{"formula": "dried amorphous SiO2, with strained, exposed Si and 1.4 free OH per nm²", "case": "surface O atom (bonded to H and Si, and to Hf of the adsorbate; 0.2 Å above the adsorbate-free surface's top heavy atom) beside reacted HfF4 (split into F2Hf (on O) and 2 × F (on Si)), coverage 0.69 per nm²", "xc": "r2SCAN ΔSCF on r2SCAN+rVV10 geometries", "remark": "its lab check passed, but had no case like this; one small patch, and a learned potential made the glass; the surface is metastable, as it has a lower form; other products may be lower", "BE(O 1s) relative to E_vac of the surface prior to adsorption (single-line experimental calibration) [eV]": 539.73, "binding energy offset of the oxygen 1s photoemission peak from the substrate's own peak [eV]": 1.56, "initial-state term of ΔEB(O 1s) relative to the substrate line [eV]": 1.00, "core-hole screening contribution to the O 1s BE shift relative to the substrate signal [eV]": 0.56}